Relaxed structures from a DFT study of the reaction GeH3SiH3(g) + H* → SiH3* + GeH4(g) (exchange with a surface group; the molecule's Si atom gives one of its own H atoms to the leaving group, and takes the surface's) at a surface Si atom on H-covered Si(001)-2×1

They can include metastable forms, forms that only their symmetry keeps from distorting, and reference structures, such as a clean host or a free molecule. Many lattices were held, and may come from another functional. Learned potentials proposed many of the starting structures, and made any amorphous part.

A slab (50 H and 113 Si atoms), relaxed in r2SCAN+rVV10 with the first 64 atoms held:
163
Lattice="15.3748 0 0 0 15.3748 0 0 0 27.5" pbc="T T F"
H 1.922 0.789 6
H 5.766 0.789 6
H 9.609 0.789 6
H 13.453 0.789 6
H 1.922 3.055 6
H 5.766 3.055 6
H 9.609 3.055 6
H 13.453 3.055 6
H 1.922 4.633 6
H 5.766 4.633 6
H 9.609 4.633 6
H 13.453 4.633 6
H 1.922 6.899 6
H 5.766 6.899 6
H 9.609 6.899 6
H 13.453 6.899 6
H 1.922 8.476 6
H 5.766 8.476 6
H 9.609 8.476 6
H 13.453 8.476 6
H 1.922 10.742 6
H 5.766 10.742 6
H 9.609 10.742 6
H 13.453 10.742 6
H 1.922 12.32 6
H 5.766 12.32 6
H 9.609 12.32 6
H 13.453 12.32 6
H 1.922 14.586 6
H 5.766 14.586 6
H 9.609 14.586 6
H 13.453 14.586 6
Si 1.922 1.922 6.968
Si 5.766 1.922 6.968
Si 9.609 1.922 6.968
Si 13.453 1.922 6.968
Si 1.922 5.766 6.968
Si 5.766 5.766 6.968
Si 9.609 5.766 6.968
Si 13.453 5.766 6.968
Si 1.922 9.609 6.968
Si 5.766 9.609 6.968
Si 9.609 9.609 6.968
Si 13.453 9.609 6.968
Si 1.922 13.453 6.968
Si 5.766 13.453 6.968
Si 9.609 13.453 6.968
Si 13.453 13.453 6.968
Si 0 1.922 8.327
Si 3.844 1.922 8.327
Si 7.687 1.922 8.327
Si 11.531 1.922 8.327
Si 0 5.766 8.327
Si 3.844 5.766 8.327
Si 7.687 5.766 8.327
Si 11.531 5.766 8.327
Si 0 9.609 8.327
Si 3.844 9.609 8.327
Si 7.687 9.609 8.327
Si 11.531 9.609 8.327
Si 0 13.453 8.327
Si 3.844 13.453 8.327
Si 7.687 13.453 8.327
Si 11.531 13.453 8.327
Si 3.876 0 9.683
Si 7.655 0 9.683
Si 11.564 0 9.683
Si 15.342 0 9.683
Si 3.877 3.844 9.683
Si 7.655 3.844 9.683
Si 11.565 3.843 9.681
Si 15.343 3.844 9.683
Si 3.876 7.687 9.683
Si 7.654 7.687 9.682
Si 11.564 7.687 9.682
Si 15.342 7.687 9.683
Si 3.877 11.531 9.683
Si 7.654 11.531 9.682
Si 11.565 11.532 9.681
Si 15.343 11.531 9.683
Si 1.922 0 10.955
Si 9.609 0 10.955
Si 1.923 3.844 10.955
Si 9.61 3.841 10.952
Si 1.922 7.688 10.955
Si 9.609 7.687 10.954
Si 1.922 11.531 10.955
Si 9.61 11.532 10.952
Si 5.765 0 11.123
Si 13.453 0 11.123
Si 5.766 3.844 11.124
Si 13.453 3.843 11.122
Si 5.765 7.687 11.123
Si 13.452 7.687 11.123
Si 5.766 11.53 11.124
Si 13.453 11.532 11.121
Si 1.922 1.922 12.269
Si 9.61 1.922 12.269
Si 1.923 5.766 12.27
Si 9.611 5.763 12.264
Si 1.922 9.609 12.27
Si 9.609 9.611 12.265
Si 1.922 13.453 12.269
Si 9.609 13.453 12.268
Si 5.765 1.922 12.523
Si 13.453 1.922 12.524
Si 5.765 5.767 12.525
Si 13.452 5.764 12.522
Si 5.765 9.608 12.525
Si 13.452 9.61 12.521
Si 5.765 13.453 12.523
Si 13.453 13.453 12.523
Si 0.11 1.922 13.762
Si 3.734 1.922 13.762
Si 7.797 1.921 13.761
Si 11.421 1.922 13.763
Si 0.108 5.764 13.76
Si 3.734 5.767 13.765
Si 7.801 5.765 13.756
Si 11.421 5.762 13.759
Si 0.108 9.61 13.76
Si 3.733 9.608 13.765
Si 7.799 9.608 13.758
Si 11.42 9.612 13.758
Si 0.109 13.453 13.762
Si 3.734 13.453 13.762
Si 7.797 13.452 13.76
Si 11.421 13.452 13.762
Si 0.718 0 14.98
Si 3.125 0 14.98
Si 8.405 -0.001 14.979
Si 10.813 -0.001 14.98
Si 0.718 3.844 14.98
Si 3.126 3.844 14.981
Si 8.404 3.843 14.978
Si 10.811 3.844 14.981
Si 0.712 7.687 14.977
Si 3.118 7.688 14.983
Si 8.405 7.686 14.984
Si 10.813 7.688 14.971
Si 0.717 11.531 14.979
Si 3.125 11.531 14.98
Si 8.404 11.53 14.979
Si 10.811 11.531 14.98
H 0.184 0 16.374
H 3.659 0 16.374
H 11.346 0 16.374
H 0.183 3.844 16.373
H 3.66 3.843 16.375
H 7.867 3.842 16.371
H 11.343 3.849 16.376
H 0.178 7.686 16.37
H 3.638 7.69 16.381
H 11.346 7.686 16.366
H 0.183 11.53 16.373
H 3.657 11.534 16.375
H 7.867 11.533 16.372
H 11.345 11.529 16.374
H 7.87 15.372 16.372
H 6.11 7.577 17.167
Si 7.593 7.675 17.171
H 8.146 6.513 17.913
H 7.987 8.921 17.878
